Task: estimate the DFT (r2SCAN) result for Ca3 Pt4 Zn7 [#12].
Answer: net spin moment 0.00 μ_B/atom

Q: What does r2SCAN+U give for F1 Fe1 O3 Se1 [#14]?
A: The net spin moment is 0.00 μ_B/atom.

Q: What does DFT (r2SCAN) give for O2 Y2 Zn1 [#139]?
A: The net spin moment is 0.00 μ_B/atom.

Task: estimate the DFT (r2SCAN) result for Bi7O5F11 [C2].
Answer: net spin moment 0.00 μ_B/atom

Task: estimate the r2SCAN+rVV10 result for Y2Hf2O7 pyrochlore.
Answer: net spin moment 0.00 μ_B/atom

Q: What does DFT (r2SCAN) give for Cu1 Mn1 S4 Ti1 [#74]?
A: The net spin moment is 0.57 μ_B/atom.

Task: estimate the DFT (r2SCAN) result for Na1 O2 Y1 [#15].
Answer: net spin moment 0.00 μ_B/atom

Task: estimate the r2SCAN+rVV10 result for H4 Li5 [#164].
Answer: net spin moment 0.00 μ_B/atom

Q: What does DFT (r2SCAN) give for Ag5 Mg1 Zn4 [#123]?
A: The net spin moment is 0.00 μ_B/atom.

Q: What does r2SCAN+rVV10 give for Hg1 Rh1 Tl3 [#221]?
A: The net spin moment is 0.00 μ_B/atom.

Q: What does r2SCANh give for tetragonal CuCr2O4 [#141]?
A: The net spin moment is 0.00 μ_B/atom.
Experimentally, it has a saturation moment per atom of 0.071 μB (tetragonal spinel (c/a < 1), approximate).

Task: estimate the DFT (r2SCAN) result for Be2 Co1 [#63].
Answer: net spin moment 0.00 μ_B/atom

Task: estimate the DFT (r2SCAN) result for Ag2NiO2 [C2/m] (remark: the magnetic order is undecided).
Answer: net spin moment 0.00 μ_B/atom

Q: What does r2SCAN+rVV10 give for Se3 Sn2 Tl1 [#71]?
A: The net spin moment is 0.00 μ_B/atom.

Task: estimate the DFT (r2SCAN) result for S1 Y2 [#129].
Answer: net spin moment 0.00 μ_B/atom

Q: What does DFT (r2SCAN) give for Fe5 Ga3 Ge2 [#123]?
A: The net spin moment is 0.00 μ_B/atom.

Q: What does DFT (r2SCAN) give for Na2AuSb [Cmcm]?
A: The net spin moment is 0.00 μ_B/atom.

Task: estimate the r2SCAN0 result for Ca1 O5 Sr4 [#87].
Answer: net spin moment 0.00 μ_B/atom

Q: What does rev-vdW-DF2 give for As1 Sb4 Se7 [#164]?
A: The net spin moment is 0.00 μ_B/atom.

Q: What does DFT (r2SCAN) give for Ca3 Mg1 Se4 [#65]?
A: The net spin moment is 0.00 μ_B/atom.

Q: What does DFT (r2SCAN) give for Al5 Cu2 Hf1 [#139]?
A: The net spin moment is 0.00 μ_B/atom.

Task: estimate the DFT (r2SCAN) result for Cu2 Ga1 Hf1 [#225].
Answer: net spin moment 0.00 μ_B/atom

Task: estimate the DFT-PBEsol result for Ca3 Ga3 Li1 [#12].
Answer: net spin moment 0.00 μ_B/atom

Task: estimate the DFT (r2SCAN) result for Ge1 Zr2 [#189].
Answer: net spin moment 0.00 μ_B/atom